compound & space group & theory & remark & compression modulus [GPa] \\
\hline
Ti2IrSi2 & P4/mbm & SevenNet-0 (machine-learned potential) & - & 157 \\
ScSbSe3 & P21/m & rVV10 & - & 34 \\
cubic perovskite BaNbO$_3$ & - & r²SCAN & - & 185 \\
FeCo2Ga3 & P4/mmm & SevenNet-0 (machine-learned potential) & - & 147 \\
Cu$_3$Nb & I4/mmm & MACE-MPA-0 (machine-learned potential) & - & 175 \\
LaAu4Al3 & P4/mmm & HISS & - & 102 \\
Cl$_6$Li$_2$Re & P-31m & DFT-LDA & not the ground state & 22 \\
Ag$_5$La$_4$Zn & Amm2 & GGA-PBEsol & - & 55 \\
IO$_6$SrTl & P312 & GGA-PBEsol & - & 82 \\
Pd$_2$S$_3$ & R-3 & PET-OMAD-S (machine-learned potential) & - & 68 \\
ordered In$_{0.75}$Al$_{0.25}$P$_{0.5}$Sb$_{0.5}$ & C2 & PET-MAD-S 1.6+D3(BJ) (machine-learned potential) & - & 57 \\
ordered Hf$_3$Zr$_{0.5}$Ti$_{0.5}$P & P4/mmm & GGA-PBEsol & - & 121 \\